r²SCAN ΔSCF on r²SCAN+rVV10 geometries gives a surface W atom (bonded to 10 W, and to Cl and Al of the adsorbate; 0.1 Å above the adsorbate-free surface's top heavy atom) beside the adsorbed product of the step AlCl3 → AlCl2* + Cl* on bare W(110) (coverage 0.88 per nm²) (remark: its lab check passed, but had no case like this; the product may have lower forms) a W 4f7/2 binding energy (referenced to the Fermi level, calibrated to one measured line) of 31.35 eV, a W 4f7/2 core-level shift with respect to the substrate line of -0.04 eV, an initial-state W 4f7/2 chemical shift referenced to the substrate signal of 0.12 eV and a final-state (screening) contribution to the W 4f7/2 binding energy shift from the substrate line of -0.16 eV.